Calculated properties

Formula	Case	Method	Remark	Binding energy of occupied level 8 (counted from the highest, with levels of like energy grouped) [eV]	Binding energy of occupied level 9 (counted from the highest, with levels of like energy grouped) [eV]	Binding energy of occupied level 10 (counted from the highest, with levels of like energy grouped) [eV]	Binding energy of occupied level 11 (counted from the highest, with levels of like energy grouped) [eV]	Binding energy of occupied level 12 (counted from the highest, with levels of like energy grouped) [eV]	Binding energy of occupied level 13 (counted from the highest, with levels of like energy grouped) [eV]
gaseous GaCl2(NC4H8)	name: dichloro(pyrrolidino)gallium	G0W0@ωB97X-D3(BJ)//ωB97X-D3(BJ)	not checked against measurements	12.8	13.1	13.7	14.3	15.1	15.3